Simulation summary

- polar orthorhombic (Pca21) Hf0.5Zr0.5O2 with Er on 18.8% of the cation sites and compensating vacancies on 4.69% of the O sites, stress-free, one quasi-random Hf13Zr13Er6O61 cell, single domain, axis 1 the long one and 3 along the polarization as counted from fluorite: DFT (LDA) (remark: not checked against measurements; the polar phase is strongly distorted; a more distorted form of the stress-free polar phase is lower) elastic stiffness constant C44 67 GPa, elastic stiffness constant C55 66 GPa, elastic stiffness constant C66 86 GPa
- polar Pca2₁ phase of HfO2 with 6.25 cat.% Si, (001) film, -2% biaxial strain, Hf30Si2O64 SQS cell, single domain, axis 1 = long axis, axis 3 ∥ P (fluorite reference): DFT (LDA) (remark: not checked against measurements) elastic stiffness constant C44 93 GPa, elastic stiffness constant C55 95 GPa, elastic stiffness constant C66 141 GPa
- Ca,Nb-codoped polar orthorhombic Hf0.5Zr0.5O2 (Pca2₁) with 6.25% Ca and 12.5% Nb on the cation sites, stress-free, one Hf13Zr13Nb4Ca2O64 SQS, monodomain, 1 = long axis, 3 = polarization direction with fluorite as the nonpolar reference: DFT-r2SCAN (remark: not checked against measurements) elastic stiffness constant C44 81 GPa, elastic stiffness constant C55 77 GPa, elastic stiffness constant C66 117 GPa
- Sc,Nb-codoped polar orthorhombic ZrO2 (Pca2₁) with 3.12% Sc and 3.12% Nb on the cation sites, stress-free, one Zr30ScNbO64 SQS, monodomain, 1 = long axis, 3 = polarization direction with fluorite as the nonpolar reference: DFT (LDA) (remark: not checked against measurements) elastic stiffness constant C44 86 GPa, elastic stiffness constant C55 93 GPa, elastic stiffness constant C66 130 GPa
- magnesium-doped Hf0.5Zr0.5O2 in the polar Pca2_1 phase, Mg on 3.12% of cation sites with compensating V_O on 1.56% of O sites, (111) film, +1% biaxial strain, Zr16Hf15MgO63 SQS cell, single domain, axis 1 = long axis, axis 3 ∥ P (fluorite reference): DFT (LDA) (remark: not checked against measurements) elastic stiffness constant C44 80 GPa, elastic stiffness constant C55 80 GPa, elastic stiffness constant C66 117 GPa
- Pca2₁ HfO2, film orientation (101), biaxial strain 0%, domain state: single, tensor axes: 1 = long axis, 3 = P direction from the fluorite reference: r2SCAN+rVV10 (remark: not checked against measurements) elastic stiffness constant C44 99 GPa, elastic stiffness constant C55 100 GPa, elastic stiffness constant C66 143 GPa
- polar orthorhombic (Pca21) HfO2 with Ca on 3.12% of the cation sites and compensating vacancies on 1.56% of the O sites, (111) film at +1% biaxial strain, one quasi-random Hf31CaO63 cell, single domain, axis 1 the long one and 3 along the polarization as counted from fluorite: DFT-r2SCAN (remark: not checked against measurements) elastic stiffness constant C44 88 GPa, elastic stiffness constant C55 76 GPa, elastic stiffness constant C66 115 GPa
- polar orthorhombic (Pca21) ZrO2, (101) film at 0% biaxial strain, single domain, axis 1 the long one and 3 along the polarization as counted from fluorite: DFT (LDA) (remark: not checked against measurements) elastic stiffness constant C44 87 GPa, elastic stiffness constant C55 94 GPa, elastic stiffness constant C66 131 GPa
- magnesium-doped ZrO2 in the polar Pca2_1 phase, Mg on 3.12% of cation sites with compensating V_O on 1.56% of O sites, (001) film, -1% biaxial strain, Zr31MgO63 SQS cell, single domain, axis 1 = long axis, axis 3 ∥ P (fluorite reference): r2SCAN+rVV10 (remark: not checked against measurements) elastic stiffness constant C44 83 GPa, elastic stiffness constant C55 87 GPa, elastic stiffness constant C66 124 GPa
- polar orthorhombic (Pca21) Hf0.5Zr0.5O2, (101) film at -3% biaxial strain, one quasi-random Hf16Zr16O64 cell, single domain, axis 1 the long one and 3 along the polarization as counted from fluorite: DFT-r2SCAN (remark: not checked against measurements) elastic stiffness constant C44 100 GPa, elastic stiffness constant C55 97 GPa, elastic stiffness constant C66 146 GPa
- neodymium-doped ZrO2 in the polar Pca2_1 phase, Nd on 12.5% of cation sites with compensating V_O on 3.12% of O sites, stress-free, one Zr28Nd4O62 SQS, monodomain, 1 = long axis, 3 = polarization direction with fluorite as the nonpolar reference: DFT-PBEsol (remark: not checked against measurements; the polar phase is strongly distorted) elastic stiffness constant C44 63 GPa, elastic stiffness constant C55 56 GPa, elastic stiffness constant C66 73 GPa
- polar orthorhombic (Pca21) Hf0.5Zr0.5O2 with S on 3.12% of the anion sites, stress-free, one quasi-random Hf16Zr16O62S2 cell, single domain, axis 1 the long one and 3 along the polarization as counted from fluorite: DFT-PBEsol (remark: not checked against measurements) elastic stiffness constant C44 74 GPa, elastic stiffness constant C55 88 GPa, elastic stiffness constant C66 124 GPa
- oxygen-deficient ferroelectric o-phase ZrO2 (Pca2_1), uncompensated, O-site vacancy fraction 3.12%, film orientation: (001), biaxial strain: 0%, cell: Zr32O62, single domain, long axis: 1, polarization direction (fluorite reference): 3: DFT (LDA) (remark: not checked against measurements) elastic stiffness constant C44 86 GPa, elastic stiffness constant C55 94 GPa, elastic stiffness constant C66 131 GPa
- Al,Ta-codoped polar orthorhombic ZrO2 (Pca2₁) with 6.25% Al and 6.25% Ta on the cation sites, (001) film, -2% biaxial strain, Zr28Al2Ta2O64 SQS cell, single domain, axis 1 = long axis, axis 3 ∥ P (fluorite reference): DFT (LDA) (remark: not checked against measurements) elastic stiffness constant C44 86 GPa, elastic stiffness constant C55 92 GPa, elastic stiffness constant C66 132 GPa
- polar orthorhombic (Pca21) ZrO2 with Pb on 3.12% of the cation sites and compensating vacancies on 1.56% of the O sites, stress-free, one quasi-random Zr31PbO63 cell, single domain, axis 1 the long one and 3 along the polarization as counted from fluorite: r2SCAN+rVV10 (remark: not checked against measurements) elastic stiffness constant C44 84 GPa, elastic stiffness constant C55 84 GPa, elastic stiffness constant C66 115 GPa